First-principles data

At the PBEsol level, BeZnSi2As4 (P1) shows an atomic volume of 20.1 Å3/atom.